| crystal | method | remark | result |
|---|---|---|---|
| NbPd3(001) on top of SnO2(100), fit 3 | r2SCAN+rVV10 | this method failed a lab check: work of separation | W_sep 3.76 J m-2 |
| Si(100) on top of trigonal Si3N4(10-10), fit 2 | r2SCAN+rVV10 | - | W_sep 2.32 J m-2; shortest nearest-neighbor distance across the interface 1.70 Å; dipole potential step across the interface 0.944 eV |
| NaCl(100) on top of Si(100) | r2SCAN+rVV10 | - | W_sep 0.325 J m-2; shortest nearest-neighbor distance across the interface 2.88 Å; dipole potential step across the interface -1.77 eV |
| cubic CdS(110) on top of SrS2(112) | r2SCAN+rVV10 | - | W_sep 0.989 J m-2; shortest nearest-neighbor distance across the interface 2.63 Å; dipole potential step across the interface 1.40 eV |
| V(110) in contact with Ti2N(111) (anti-rutile structure) | r2SCAN+rVV10 | - | W_sep 3.94 J m-2; min(W_sep, 2γ_metal) 3.94 J m-2; contact angle (CA) 69.7 degrees; interface spacing 1.18 Å |
| Pt(111) on top of Zr2InN(0001) | r2SCAN+rVV10 | - | W_sep 6.19 J m-2; shortest nearest-neighbor distance across the interface 2.53 Å; work function of the film minus that of the substrate 1.19 eV |
| VN(100) on top of CaO(100) | r2SCAN+rVV10 | this method failed a lab check: work of separation | W_sep 1.24 J m-2 |
| ZnO(11-20) on top of CaGeN2(001) | r2SCAN+rVV10 | - | W_sep 2.68 J m-2; shortest nearest-neighbor distance across the interface 1.87 Å; dipole potential step across the interface 1.71 eV |
| CdZnTe2(001) [zincblende (100)] on top of ZnTe(100), fit 2 | r2SCAN+rVV10 | - | W_sep 1.08 J m-2; shortest nearest-neighbor distance across the interface 2.63 Å; dipole potential step across the interface -0.0678 eV |
| RbF(100) on top of Bi2GeO5(110), fit 2 | r2SCAN+rVV10 | - | W_sep 0.444 J m-2; shortest nearest-neighbor distance across the interface 2.25 Å; dipole potential step across the interface -0.614 eV |
| Nb2C(201) on top of BaGeF6(11-20) | r2SCAN+rVV10 | this method failed a lab check: work of separation | W_sep 0.567 J m-2 |
| Ca(111) on top of Nb5Se4(100) | r2SCAN+rVV10 | - | W_sep 1.05 J m-2; shortest nearest-neighbor distance across the interface 2.73 Å; work function of the film minus that of the substrate -0.984 eV |
| Sm(0001) on top of cubic ZnS(110) | r2SCAN+rVV10 | this method failed a lab check: work of separation | W_sep 2.13 J m-2 |
| NaCl(110) on top of CaZrO3(100), fit 3 | r2SCAN+rVV10 | - | W_sep 0.982 J m-2; shortest nearest-neighbor distance across the interface 2.15 Å; dipole potential step across the interface -0.997 eV |
| Ni(001) in contact with Ca-terminated CaSnO3(010) (orthorhombic perovskite structure) | r2SCAN+rVV10 | this method failed a lab check: a work of adhesion's change between two substrates | W_sep 1.37 J m-2; min(W_sep, 2γ_metal) 1.37 J m-2; contact angle (CA) 122 degrees |
| P-3m1 SiTe2(01-11) on Pnma GdAlO3(100) | r2SCAN+rVV10 | this method failed a lab check: work of separation | W_sep 0.852 J m-2 |